DFT results

Q: What does GGA-PBEsol give for Ag at an interstitial site in α-alumina (in the lowest-energy configuration along its migration path) (remark: a rival form or path lies close; the supercell may bias an open shell's anisotropy; not checked against measurements)?
A: The lowest principal value of the elastic dipole (positive if it expands the crystal) (charge +2, Fermi level at the valence band top) is 18.6 eV, the middle principal value of the elastic dipole (positive if it expands the crystal) (charge +2, Fermi level at the valence band top) is 25.6 eV and the highest principal value of the elastic dipole (positive if it expands the crystal) (charge +2, Fermi level at the valence band top) is 51.0 eV.

Task: estimate the r²SCAN + Landauer transport result for H at the Σ3 (112)[1-10] symmetric tilt grain boundary in fcc Cu (interstitial, 6.39 solute atoms per nm²) (remark: this method missed its lab check on pure metals' clean boundaries; the solute changed the boundary's structure; may not be converged).
Answer: specific resistance added to the clean boundary's 0.174 fΩ m², specific resistance 0.279 fΩ m², mean electron reflection probability 23.9 % and Landauer conductance per area 0.8573 ×10¹⁵ S/m²

Task: estimate the r²SCAN result for vacancy-mediated migration of Al in tantalum nitride [P-6m2] (substitutional on the Ta site, paired with V_Ta) (remark: not checked against measurements; a structure wasn't relaxed in its final electronic state).
Answer: solute-vacancy binding energy (positive if they attract) 0.66 eV

Q: What does r²SCAN give for sphalerite-structure Ga0.75Sc0.25N:Gd (2.08 at.% of cations) (cell and ions relaxed to zero stress, single Ga35Sc12GdN48 SQS cell) (remark: not checked against measurements)?
A: The lattice constant a is 4.610 Å.

Task: estimate the HSE06 on r²SCAN+rVV10 geometries result for polar orthorhombic (Pca21) Hf0.5Zr0.5O2 with La on 6.25% of the cation sites and compensating vacancies on 1.56% of the O sites ((111) film at 0% biaxial strain, one quasi-random Hf15Zr15La2O63 cell, uniform polarization reversal with oxygen crossing the cation planes, through Pbcm) (remark: not checked against measurements).
Answer: switching barrier 163.8 meV per formula unit

Q: What does rev-vdW-DF2 give for MoHCp2 adsorbed on Mo/N-terminated β-Mo2N(001)?
A: The shortest bond from adsorbate Mo to surface Mo is 2.76 Å, the shortest bond from adsorbate C to surface Mo is 2.21 Å, the shortest bond from adsorbate H to surface Mo is 1.89 Å, the longest C-C bond length within the adsorbate is 1.51 Å, the longest Mo-C bond length within the adsorbate is 2.52 Å and the longest Mo-H bond length within the adsorbate is 2.07 Å.

Task: estimate the HSE result for Fe2P-type Pt2Ge [P-62m] (r²SCAN geometry).
Answer: mean Fermi velocity 9.07 ×10⁵ m/s

Task: estimate the rev-vdW-DF2 result for Al(NMe2)3 adsorbed on bare NiAl(110) (coverage 1.08 per nm², intact) (remark: the same calculation in r2SCAN+rVV10 missed its lab check; counts from the monomer, though the vapour can be largely dimers).
Answer: adsorption energy (negative if bound) -2.57 eV

Task: estimate the r²SCAN ΔSCF on HSE06 geometries result for a Hf atom (bonded to 6 O at 1.96 to 2.17 Å; 1.4 Å into the amorphous HfO2 from the SiO2/HfO2 interface nearest the channel's lower face) in a stack of HfO2/SiO2 on Si(110) (remark: atoms' shifts narrowly missed their lab check; one small model of the interface; a final state kept from drawing electrons into an empty level; the frozen core made Hf's shifts 21% too large in test molecules).
Answer: core-level Hf 4f binding-energy shift (relative to the mean line inside the amorphous HfO2) 0.06 eV

Task: estimate the transition-state theory on rev-vdW-DF2//r²SCAN+rVV10 result for the etch step (*O)2SiF2 + H2O(g) → (*O)SiF2(OH) + *OH (H2O breaking the Si-O back bond) on α-quartz SiO2(0001) with 9.7 F per nm² (1.44 nm² cell) (remark: r2SCAN+rVV10 missed its lab check on barriers; a higher saddle may lie on the way).
Answer: log10 of the rate of crossing the barrier in s⁻¹ (from the gas at 1 Torr, per free site, 25 °C) -10.9, log10 of the rate of crossing the barrier in s⁻¹ (from the gas at 1 Torr, per free site, 250 °C) -5.4, log10 of the rate of crossing the barrier in s⁻¹ (from the gas at 1 Torr, per free site, 600 °C) -2.4, log10 of the rate constant of crossing the barrier in s⁻¹ (from the adsorbed state, 25 °C) -5.1 and log10 of the rate constant of crossing the barrier in s⁻¹ (from the adsorbed state, 250 °C) 1.8

Task: estimate the RPBE//rev-vdW-DF2 result for the reaction C2H6* → C2H5* + H* on Ru(0001) (remark: not checked against measurements).
Answer: reaction energy (each species adsorbed separately) 0.08 eV

Q: What does r²SCAN+rVV10 give for the reaction GeH2(g) + H* → GeH3* (insertion in a surface bond) at a surface Ge atom next to Ge on Si(001)-(2×1):H (2.36 nm² surface cell)?
A: The zero-point correction to the activation barrier (from the adsorbed state) is -0.03 eV, the zero-point correction to the transition-state energy (relative to the separated reactants) is 0.06 eV, the zero-point correction to the adsorption energy before reaction is 0.09 eV and the zero-point correction to the reaction energy (from the separated reactants to the product) is 0.14 eV.

Task: estimate the r²SCAN with HSE06 band edges result for an Ir atom occupying a Ta lattice site in B-tantalum pentoxide [C2/c] (best-case growth conditions for incorporation, μ_Ir = -0.66 eV and μ_Ta = -8.07 eV with the elemental standard states as zero) (remark: not checked against measurements).
Answer: formation energy with Fermi level at valence band top (charge -2) 6.74 eV, formation energy with Fermi level at valence band top (charge -4) 16.86 eV and formation energy with Fermi level in mid gap 1.60 eV

Task: estimate the r²SCAN result for the Al vacancy at the threading edge (a-type) dislocation in aluminum nitride [P63mc] (Burgers vector 1/3⟨11-20⟩, line along [0001], glide plane (1-100), core structure: 4 ring, one defect per 10.0 Å of line) (remark: not checked against measurements).
Answer: transition level above the bulk valence band (+2/+1, at the core) 1.02 eV, transition level above the bulk valence band (+1/-1, at the core) 1.46 eV, transition level above the bulk valence band (-1/-2, at the core) 2.22 eV, transition level above the bulk valence band (-2/-3, at the core) 3.06 eV, transition level above the bulk valence band (+1/0, in the bulk) 0.36 eV and transition level above the bulk valence band (0/-1, in the bulk) 1.51 eV

Q: What does DD-r²SCAN give for a complex of a monovacancy and Cl at an interstitial site in silicon (total magnetic moment 1 μB for q = +2 and 0 μB for q = +1) (remark: may be a broken-symmetry spin state)?
A: The mass-weighted displacement ΔQ between the charge states (+2/+1) is 1.45 amu^½ Å and the largest displacement of an atom between the charge states (+2/+1) is 0.19 Å.

Q: What does harmonic transition-state theory on r²SCAN+rVV10//rev-vdW-DF2 give for the reaction Ti(N(CH3)2)2* → Ti(N(CH3)2)* + N(CH3)2* on Al-terminated Al3Ti(110) (remark: the same calculation in rev-vdW-DF2 missed its lab check on barriers; may include the slab's own magnetism)?
A: The log10 of the forward rate constant in s⁻¹ (200 °C) is 1.2, the log10 of the forward rate constant in s⁻¹ (300 °C) is 3.2 and the log10 of the forward rate constant in s⁻¹ (400 °C) is 4.6.

Task: estimate the RPBE//rev-vdW-DF2 result for SiN(CH3)2(ads) on hex. MoSi2(10-11) (Si-term.) (remark: the same calculation in rev-vdW-DF2 missed its lab check).
Answer: formation energy (against CH4(g), NH3(g), SiH4(g) and H2(g)) 1.34 eV

Q: What does DD-PBE0 on r²SCAN geometries give for interstitial Mg in amorphous AlN (Fermi level in the centre of the gap) (remark: not checked against measurements; a learned potential made the glass)?
A: The most stable charge state is 2 e.

Task: estimate the transition-state theory on RPBE with PBEsol's prefactor result for a lone Rh adatom on Rh(111) precovered with 0.25 ML of C (remark: not checked against measurements; the added element's arrangement is assumed).
Answer: rate per path of hopping in the easiest direction (25 °C) 9.3e-11 s⁻¹, rate per path of hopping in the easiest direction (100 °C) 3.4e-06 s⁻¹, rate per path of hopping in the easiest direction (250 °C) 0.53 s⁻¹ and rate per path of hopping in the easiest direction (400 °C) 400 s⁻¹

Task: estimate the r²SCAN+rVV10 result for Au single atom + 2 V_S (adjacent, both top layer) in free-standing 1H-WS2 monolayer (adsorbed from above).
Answer: Bader charge of Au -0.27 e, Hirshfeld moment of Au 0.07 μB, net spin moment 1 μB and shortest Au-W distance 2.69 Å

Task: estimate the CCSD(T)//PBE0-D3(BJ) result for the gas-phase reaction CH3NHCH2CH2N(CH3)CH3 → CH3NHCHCH2 + HN(CH3)2 (remark: not checked against measurements).
Answer: reaction enthalpy at 298 K 48.9 kJ/mol

Task: estimate the RPBE//r²SCAN+rVV10 result for the reaction Ge2H6(g) → GeH3* + GeH3* (dissociative adsorption; GeH3 goes to the Si atom and GeH3 to the C atom) at the two atoms of one dimer (bare Si and bare C) on otherwise H-saturated Si(001)(2×1) (2.36 nm² surface cell) (remark: r2SCAN+rVV10 missed its lab check on barriers).
Answer: activation barrier (from the adsorbed state) 0.74 eV, transition-state energy (relative to the separated reactants) 0.94 eV and overall barrier (largest rise from any state to a later one) 0.94 eV

Task: estimate the r²SCAN result for an O atom (bonded to 2 In, 1 Ga and 1 Zn; 3.03 Å from the defect) at an O vacancy holding one H (charge -1; as H on metal; the missing O was bonded to 2 In and 1 Ga; nearest metals Ga at 1.9 Å, In at 2.0 Å, In at 2.2 Å, Zn at 3.3 Å and Zn at 3.4 Å) in amorphous InGaZnO4 of low density (4.75 g/cm³) (remark: not checked against measurements; a learned potential made the glass; the structure isn't a minimum in HSE06; metals trap two of the electrons, and in HSE06 such forms are almost never as stable as charge +1; without the cell's charged background, about 0.2 eV higher per unit of positive charge; with the core hole its sign may differ).
Answer: initial-state O 1s binding-energy shift (relative to its element's mean in the defect-free film) 0.30 eV and initial-state O 1s binding-energy shift (relative to the same atom without the defect) -0.07 eV

Q: What does r²SCAN+rVV10 give for the reaction Ti-O + HF → Ti-F + H-O of one molecule with one Ti-O bond in TiO2 glass (avg. over 3 typical bond sites) (remark: this method missed its lab check on reaction energies; a learned potential made the glass; the search is unsure in glasses with a metal; many such bonds gave no path; at some sites the attacked bond doesn't fully break)?
A: The reaction energy (from the free gas and the empty glass, negative if favourable) is -0.08 eV.